Calculations on an interstitial He atom (He_i) in ScTi2Al5 [No. 139] with r2SCAN yield a binding energy of one added He atom of -2.93 eV, a volume that one added He atom takes up of 8.0 Å³ and a change of the cell's net moment with one He atom added of 0.65 μB.
Calculations on an interstitial He atom (He_i) in CrP [No. 62] with r2SCAN yield a binding energy of one added He atom of -3.03 eV, a volume that one added He atom takes up of 11.4 Å³ and a change of the cell's net moment with one He atom added of 0.05 μB.
Calculations on an interstitial He atom (He_i) in Sc3C4 [No. 128] with r2SCAN yield a binding energy of one added He atom of -2.04 eV, a volume that one added He atom takes up of 7.0 Å³ and a change of the cell's net moment with one He atom added of 0.00 μB.
With r2SCAN, we obtain for an interstitial He atom (He_i) in Ni13Pt2 [No. 2] a binding energy of one added He atom of -1.86 eV, a volume that one added He atom takes up of 4.4 Å³ and a change of the cell's net moment with one He atom added of 0.05 μB.